We ran rev-vdW-DF2//r2SCAN+rVV10 on the etch step (*As)(*Br)GaBr2 → the surface without it + GaBr3(g) (GaBr3 leaving; once the site has reacted with 3 Br2) on adsorbate-free In₀.₅Ga₀.₅As(110) (lateral cell size: 1.46 nm²) (remark: not checked against measurements; the alloy is an ordered stand-in) and found that its reaction energy (to the separated products) is 0.98 eV.
When the reaction H2O(g) + C2H5* → OH* + C2H6(g) (exchange with a surface group; the molecule's H atom bonds to the surface group's C atom, and the rest of the molecule stays on the surface) at a surface Al atom on otherwise unpassivated AlN(101̄0) surface (H* on an N next to the site, 1.23 nm² cell) is calculated with rev-vdW-DF2//r2SCAN+rVV10 (remark: not checked against measurements), the reaction energy (from the separated reactants to the separated products) is -1.28 eV.
When the reaction AlHI* → AlH* + I* on Al-terminated Ni2Al3(10-11) is calculated with RPBE//rev-vdW-DF2 (remark: this method puts whole depositions too far uphill), the reaction energy (each species adsorbed separately) is -0.32 eV.
We ran PBE0-D3(BJ) on r2SCAN+rVV10 geometries on the reaction Hf-N + HCl → Hf-Cl + H-N of one molecule with one Hf-N bond in Hf₂Si₂O₅N₂ (amorphous) (at one 2.06 Å bond picked for a low product, with the attacked Hf bonded to 5 O and 1 N, and the leaving N to 1 Si and 2 Hf at angles of 100° and 120° to the bond) (remark: the same calculation in r2SCAN+rVV10 missed its lab check on reaction energies; a learned potential made the glass; other bonds change too; the search is unsure in glasses with a metal; the molecule falls apart with no barrier; the attacked bond doesn't fully break; counted from a lower form of the glass) and found that its reaction energy (from the free gas and the empty glass, negative if favourable) is -1.64 eV.
When the etch step F2(g) → 2 F (each on 1 Si), with the surface's N-Si and N-Si and N-Si parted (F2 breaking its F-F bond) on pristine β-Si₃N₄(101̄0) (lateral cell size: 1.32 nm²) is calculated with RPBE//r2SCAN+rVV10 (remark: not checked against measurements), the reaction energy (from the separated reactants to the product) is -10.67 eV.
We ran optB88-vdW//rev-vdW-DF2 on the splitting of surface-bound Ta(CH₃O)₂(NH₂) into surface-bound Ta(CH₃O)(NH₂) and CH₃O on the nitrogen-terminated (101̄1) face of the epsilon phase of TaN (remark: this method puts whole depositions too far uphill) and found that its reaction energy (each species adsorbed separately) is -0.37 eV.
We ran r2SCAN on r2SCAN+rVV10 geometries on the reaction In-O + HBr → In-Br + H-O of one molecule with one In-O bond in InGaZnO₄ (amorphous) (avg. over 3 typical bond sites) (remark: the same calculation in r2SCAN+rVV10 missed its lab check on reaction energies; a learned potential made the glass; the search is unsure in glasses with a metal; at some sites the attacked bond doesn't fully break) and found that its reaction energy (from the free gas and the empty glass, negative if favourable) is 2.03 eV.
When the cleavage of CHCHCH* into CHCHC* and H* on the Al/Cu-terminated (101) surface of θ-phase CuAl₂ is calculated with optB88-vdW//rev-vdW-DF2 (remark: not checked against measurements; the surface itself rearranges), the reaction energy (each species adsorbed separately) is 0.21 eV.
We ran r2SCAN+rVV10//rev-vdW-DF2 on the reaction HI* → H* + I* on Ru(0001) precovered with 1.9 chd per nm² (1.59 nm² cell, chd: 1,3-cyclohexadiene) (remark: not checked against measurements) and found that its reaction energy (each species adsorbed separately) is -2.41 eV.
We ran HSE06-D3(BJ)//r2SCAN+rVV10 on the reaction O-H* + O-Ga(NMe2)2* → (O)2Ga(NMe2)* + HNMe2 (later ligand exchange; following O-H* + Ga(NMe2)3 → O-Ga(NMe2)2* + HNMe2; the grafted Ga is bonded to one O and one OH of the surface) on hydroxylated β-Ga₂O₃ substrate, (010) face, OH site density 5.8 nm^-2 (terminal) and 5.8 nm^-2 (bridging) (1.37 nm² simulation cell) (remark: not checked against measurements) and found that its reaction energy (to the separated products, at the best site found) is 0.74 eV.
When SiBr₂Cl(ads) → SiBrCl(ads) + Br(ads) on C54-TiSi₂(131) (Si/Ti termination, a < b < c) is calculated with r2SCAN+rVV10//rev-vdW-DF2 (remark: not checked against measurements), the reaction energy (each species adsorbed separately) is -1.37 eV.
We ran RPBE//rev-vdW-DF2 on the Cl-loss step SiCl₂I* → SiClI* + Cl* on the ScSi(010) slab (Sc/Si-terminated, bulk cell edges c < a < b) (remark: not checked against measurements) and found that its reaction energy (each species adsorbed separately) is -1.01 eV.
We ran rev-vdW-DF2 on the surface reaction CH₃C(O)O(ads) + O(ads) → CH₂C(O)O(ads) + OH(ads) on Rh(100) (remark: not checked against measurements) and found that its reaction energy (each species adsorbed separately) is -0.04 eV.
When the reaction C2H5* + H* → C2H6(g) (recombinative desorption) at two top atoms that face each other across a trough (Ga-C2H5 and P-H) on otherwise uncovered GaP(110) (computational cell spanning 1.25 nm^2) is calculated with r2SCAN+rVV10 (remark: not checked against measurements), the reaction energy (to the separated products) is -0.24 eV, the reaction energy (to the adsorbed products, before desorption) is -0.52 eV and the desorption energy of the gaseous product is 0.28 eV.
When the reaction CCH2CHCCCHCHC* → CCH2CHCC* + CHCHC* on Ir(100) is calculated with RPBE//rev-vdW-DF2 (remark: not checked against measurements), the reaction energy (each species adsorbed separately) is 0.29 eV.
We ran rev-vdW-DF2 on the reaction RuCl3* → RuCl2* + Cl* on Al/Ru-terminated RuAl(110) (remark: this method puts whole depositions too far uphill) and found that its reaction energy (each species adsorbed separately) is -0.45 eV.